formula & symmetry & system & method & strain energy [meV/atom] & direction-averaged in-plane stress σ_ip (positive for tension) [GPa] \\
\hline
MgSnN2 & P3m1 & +0.8% biaxial strain in the (11-20) plane & MACE-MPA-0 (machine-learned potential) & 1.112 & 1.537 \\